SnPbCl2I2 [P-1] was studied in LDA, where its energy of mixing from PbClI and SnClI in the C2/m structure equals -0.117 meV/atom, its hole mass (harmonic mean over directions) equals 1.447 m_e and its highest zone-centre vibration of the computed cell equals 199.7 cm⁻¹.
SnPb3Cl4I4 [P1] was studied in LDA, where its energy of mixing from PbClI and SnClI in the C2/m structure equals 0.212 meV/atom.